First-principles data

HSE03 run on CoPd5C2 (space group C2) finished: DOS near EF (about ±0.2 eV) = 0.368 states/eV per atom
HSEsol run on CaMg5Se6 (space group C2/m), under biaxial strain of +1.6% in the (100) plane, other dimensions fixed finished: theoretical energy band gap = 2.84 eV